ZrSiNbN3 (P3m1) by MACE-MPA-0 (machine-learned potential) → shear modulus (Hill average) 122.1 GPa, Young's modulus (Hill average) 319.6 GPa, elastic constant C11 411.4 GPa, elastic constant C12 214.3 GPa, elastic constant C13 191.2 GPa, elastic constant C33 503.2 GPa
AgCuCdGeSe₄ (I4̄) by PET-OMAD-S+D3(BJ) (machine-learned potential) → shear modulus (Hill average) 17.00 GPa, Young's modulus (Hill average) 46.93 GPa, elastic constant C11 81.58 GPa, elastic constant C12 60.95 GPa, elastic constant C13 57.91 GPa, elastic constant C33 73.04 GPa
Rb₂MgSiTe₄ (I4̄2m) by PBEsol → shear modulus (Hill average) 9.86 GPa, Young's modulus (Hill average) 25.12 GPa, elastic constant C11 31.52 GPa, elastic constant C12 10.92 GPa, elastic constant C13 8.63 GPa
SiTeS (Ima2) by PET-OMat-S+D3(BJ) (machine-learned potential) → shear modulus (Hill average) 8.88 GPa, Young's modulus (Hill average) 22.19 GPa, highest zone-centre vibration of the computed cell 539.8 cm⁻¹, Poisson's ratio (Hill average) 0.249
Na2CaSnSTe3 (Cm) by PET-OMat-S (machine-learned potential) → shear modulus (Hill average) 5.35 GPa, Young's modulus (Hill average) 14.77 GPa, Poisson's ratio (Hill average) 0.380, longitudinal speed of sound in a polycrystal 2.869 km/s, transverse speed of sound in a polycrystal 1.261 km/s, elastic Debye temperature 125.8 K
P₂Te₃ (C2/m) by rVV10 → shear modulus (Hill average) 17.40 GPa, Young's modulus (Hill average) 43.17 GPa, highest zone-centre vibration of the computed cell 274.6 cm⁻¹, Poisson's ratio (Hill average) 0.240
In₂Ga₃P₂Sb₃ (R3m) by PBEsol → shear modulus (Hill average) 28.31 GPa, Young's modulus (Hill average) 72.49 GPa, elastic constant C11 94.53 GPa, elastic constant C12 36.77 GPa, elastic constant C13 30.44 GPa, elastic constant C33 111.4 GPa
Ba₃Sr₃As₄P₂ (P6̄2m) by PBEsol → shear modulus (Hill average) 21.49 GPa, Young's modulus (Hill average) 55.02 GPa, elastic constant C11 66.19 GPa, elastic constant C12 29.92 GPa, elastic constant C13 29.28 GPa
TaTiZnGa (I4̄m2) by PET-MAD-S 1.6 (machine-learned potential) → shear modulus (Hill average) 71.25 GPa, Young's modulus (Hill average) 180.7 GPa, elastic constant C11 175.3 GPa, elastic constant C12 117.2 GPa, elastic constant C13 93.92 GPa, elastic constant C33 208.6 GPa
Ca₂Cu₂SbAs (P6̄m2) by PET-OMAD-S (machine-learned potential) → shear modulus (Hill average) 38.95 GPa, Young's modulus (Hill average) 96.06 GPa, elastic constant C11 152.5 GPa, elastic constant C12 47.91 GPa, elastic constant C13 31.34 GPa, elastic constant C33 65.48 GPa
IrAgCu₂ (Pmm2) by PET-OMAD-S (machine-learned potential) → shear modulus (Hill average) 52.58 GPa, Young's modulus (Hill average) 144.1 GPa, Poisson's ratio (Hill average) 0.370, longitudinal speed of sound in a polycrystal 4.410 km/s, transverse speed of sound in a polycrystal 2.003 km/s, elastic Debye temperature 282.1 K
SrAuSi (P6̄m2) by PET-OMat-S (machine-learned potential) → shear modulus (Hill average) 26.56 GPa, Young's modulus (Hill average) 69.05 GPa, elastic constant C11 121.4 GPa, elastic constant C12 58.51 GPa, elastic constant C13 38.57 GPa, elastic constant C33 56.19 GPa